First-principles data

1. ordered K2Se0.25S0.75 in Pm-3m: r2SCAN meta-GGA calculated E_g 2.7 eV